Simulation summary

crystal	symmetry	functional	remark	result
Ta2Nb3Fe	Cm	GGA-PBEsol	-	enthalpy of mixing ΔH_mix from the C2/m end members Ta5Fe and Nb5Fe 15.28 meV atom⁻¹; polycrystalline Poisson's ratio ν (Hill average) 0.359; aggregate compressional wave velocity VP 4.930 km s⁻¹; transverse acoustic velocity vT in polycrystalline form 2.309 km s⁻¹; Debye temperature from elastic constants 305.1 K
Ta4NbFe	C2/m	HSE12s	doubtful	enthalpy of mixing ΔH_mix from the C2/m end members Ta5Fe and Nb5Fe -16.59 meV atom⁻¹